Calculated properties

- PrCuO2 (R-3m, No. 166): GGA-PBE mean density of states in a window of roughly ±0.2 eV centred on EF 1.167 states/eV per atom, mean Fermi speed 0.574 10⁵ m/s, spin polarization near EF 100 %, maximum local spin moment 1.903 Bohr magnetons
- ZrMoS4 (P2/m, No. 10), under 8 GPa: GFN1-xTB (tight binding) (remark: doubtful: it relaxed to a cell whose proportions differ from the given one's by over 8%) mean density of states in a window of roughly ±0.2 eV centred on EF 0.910 states/eV per atom
- LiRhCuBi (F-43m, No. 216): GGA-PBEsol mean density of states in a window of roughly ±0.2 eV centred on EF 0.589 states/eV per atom, mean Fermi speed 5.292 10⁵ m/s
- Sc2Co2N3Cl3 (P-6m2, No. 187): r2SCAN meta-GGA (remark: not the ground state) mean density of states in a window of roughly ±0.2 eV centred on EF 0.566 states/eV per atom, spin polarization near EF -71.41 %, maximum local spin moment 2.406 Bohr magnetons
- Pb3Sb (Pmmm): GGA-PBE mean density of states in a window of roughly ±0.2 eV centred on EF 0.566 states/eV per atom
- NbWS2Te2, two-dimensional structure: MS2 mean density of states in a window of roughly ±0.2 eV centred on EF 0.634 states/eV per atom
- MoReTe4 (P-6m2, No. 187): r2SCAN meta-GGA mean density of states in a window of roughly ±0.2 eV centred on EF 0.318 states/eV per atom, spin polarization near EF 76.70 %, maximum local spin moment 0.868 Bohr magnetons
- K2PbZnAs2 (P-6m2, No. 187), at the lattice parameters of K2HgZnAs2: GGA-PBEsol (remark: doubtful) mean density of states in a window of roughly ±0.2 eV centred on EF 0.294 states/eV per atom